DFT results

According to optB88-vdW//r2SCAN+rVV10, the reaction [C5H9O2]* + Ru(EtCp)2 → EtCp* + [C5H9O2]Ru(EtCp) (Ru(EtCp)2 = bis(ethylcyclopentadienyl)ruthenium) at a full inhibitor layer of pivalic acid (bound by tBuCOOH + OH* → C5H9O2* + H2O; 2.8 per nm²) on amorphous SiO<sub>2</sub> with 4.1 OH/nm² (A = 1.45 nm² per cell) (remark: not checked against measurements; from a constrained structure, not a true saddle; one patch of a glass that a learned potential made; the slab has a lower form) has a TS energy relative to separated reactants of 3.52 eV and a reaction barrier from the adsorbed state of 4.46 eV.
According to rev-vdW-DF2//r2SCAN+rVV10, the reaction C2H3O2* + H2O → AcOH + OH* at a full inhibitor layer of acetic acid (bound by AcOH → C2H3O2* + ½ H2; 7.6 per nm²) on clean (0001) surface of ruthenium (A = 1.57 nm² per cell) (remark: r2SCAN+rVV10 missed its lab check on layers' densities and losses) has a TS energy relative to separated reactants of 0.79 eV, a reaction energy with the products still adsorbed, referenced to the separated reactants of 0.65 eV, an energy of the separated products relative to the separated reactants of 1.38 eV and a by-product desorption energy of 0.73 eV.
According to rev-vdW-DF2//r2SCAN+rVV10, the reaction Si(nBu)(OH)3 → C4H11O3Si* + H* (by O-H scission; Si(nBu)(OH)3 = butyltrihydroxysilane) on bare W(110) (1.13 nm² cell) (remark: r2SCAN+rVV10 missed its lab check on barriers) has a TS energy relative to separated reactants of -1.23 eV.
At the r2SCAN+rVV10 level, the reaction Mo(CO)6 → MoC6O6(NH2)* (in which the surface's Si-N bond parts, with what it took from the surface in brackets) at a full inhibitor layer of HCOOH (bound by HCOOH + NH2* → CHO2* + NH3; 4.3 per nm²), less one molecule per cell, on amorphous Si3N4 with 4.3 NH2 and 4.3 NH per nm² (1.16 nm² cell) (remark: not checked against measurements; an unconfirmed saddle; its edge-sharing tetrahedra may be unusually reactive; one patch of a glass that a learned potential made; the slab has a lower form) shows a TS energy relative to separated reactants of 0.72 eV, a reaction barrier from the adsorbed state of 1.39 eV and a TS energy on the inhibited surface relative to that on the uninhibited surface, each at its best site of -0.27 eV.